Calculated properties

With DFT-LDA, we obtain for AuIn (P63/mmc) a calculated energy gap of 0.0 eV. Experiment gives AuIn (phase not stated) a band gap of 0 eV (a metal, no gap).
With DFT (PBEsol), we obtain for Ca2MgPt2 (Immm) a calculated energy gap of 0.0 eV.
With r2SCAN meta-GGA, we obtain for Sn2PbTeO4Br2 (Amm2) a calculated energy gap of 1.6 eV.
Calculations on a (11-20) film of LiSn3BiTe5 (about 9 Å thick (on the ordered crystal's own axes), with Pb for the outermost Sn) with PBEsol+D3(BJ) yield a calculated energy gap of 0.5 eV.
Calculations on a 2D slab of Bi2STeI2 (Pm) (2-layer) with GW (G0W0@PBEsol) yield a calculated energy gap of 1.9 eV.
Calculations on BaIrGe (P4/nmm) with r2SCAN meta-GGA yield a calculated energy gap of 0.0 eV.
Calculations on MoRh2 (100) (Pnma) (4.7 Å thick film) with r2SCAN meta-GGA yield a calculated energy gap of 0.0 eV. In the lab, bulk MoRh2 (ε, hexagonal, P63/mmc) shows a band gap of 0 eV (a metal, no gap).
Calculations on Ba4SbBr5 (110) (C2/m) (9.5 Å thick film) with HSE06 hybrid DFT yield a calculated energy gap of 2.2 eV.
With HISS, we obtain for PdTl2F6 (10-10) (P-3m1) (10.2 Å thick film) a calculated energy gap of 4.2 eV.
With sX-LDA, we obtain for a 2D slab of LiScI4 (C2/m) (1L) a calculated energy gap of 2.4 eV.
Calculations on CaMnFeSi2 (100) (I-4m2) (7.7 Å thick film) with HISS yield a calculated energy gap of 0.0 eV.
With HSE06 hybrid DFT, we obtain for BaIr2PdGa4 (R-3m) a calculated energy gap of 0.0 eV.
With HSE06 hybrid DFT, we obtain for Sr3Si2As4 (C2/c) a calculated energy gap of 1.6 eV.
With HSE06 hybrid DFT, we obtain for NiTeO4 (Imma) (remark: not the ground state) a calculated energy gap of 2.8 eV.
Calculations on LiCrSe2 (P-3m1) with HISS yield a calculated energy gap of 1.7 eV.
Calculations on Nb2Mo2CN3 (P2/m) with WC yield a calculated energy gap of 0.0 eV.
Calculations on Sn2HgS3 (I4/mmm) with DFT (PBEsol) yield a calculated energy gap of 0.0 eV.
With HSE12s, we obtain for HfSSe (C2/c) a calculated energy gap of 1.5 eV.
Calculations on RbGaPH (11-20) (P3m1) (7.9 Å thick film) with MS1 yield a calculated energy gap of 2.0 eV.
With DFT (PBEsol), we obtain for CrZrTaC3 (010) (Imm2) (6.7 Å thick film) a calculated energy gap of 0.0 eV.
With HSEsol, we obtain for Au2AgZn4 (10-11) (R-3m) (11.1 Å thick film) a calculated energy gap of 0.0 eV.
With HSE06 hybrid DFT, we obtain for Nb4W3Mo4 (110) (C2/m) (13.3 Å thick film) a calculated energy gap of 0.0 eV.
With HSE06 hybrid DFT, we obtain for Sc2HfIn3 (110) (P4/mmm) (8.9 Å thick film) a calculated energy gap of 0.0 eV.
Calculations on a 2D slab of In2TeSe (P-3m1) (1L) with GW (G0W0@HSE06) yield a calculated energy gap of 2.6 eV.
With r²SCAN+SOC, we obtain for Hf8C2N3 (C2/m) a calculated energy gap of 0.0 eV.
With HSE06 hybrid DFT, we obtain for CuAl2-type Ta2Ni (I4/mcm) a calculated energy gap of 0.0 eV. Experimentally, it has a band gap of 0 eV (C16, a metal, no gap).
Calculations on Sr2Sn2Bi (110) (Cmmm) (8.7 Å thick film) with r²SCAN+SOC yield a calculated energy gap of 0.0 eV.
With HSE06 hybrid DFT, we obtain for the (010) surface of TiMo3 (Immm) (4.4 Å film) a calculated energy gap of 0.0 eV.
With HSE06 hybrid DFT, we obtain for MgZn2S2Te (100) (Imm2) (4.0 Å thick film) a calculated energy gap of 3.0 eV.
With HSE06 hybrid DFT, we obtain for MgSeO4 (I-4) a calculated energy gap of 6.1 eV.
With SCAN, we obtain for Pt4Se3S (P-1) a calculated energy gap of 0.3 eV.
With DFT (PBEsol), we obtain for the (111) surface of Hf3Si (Pm-3m) (4.9 Å film) a calculated energy gap of 0.0 eV.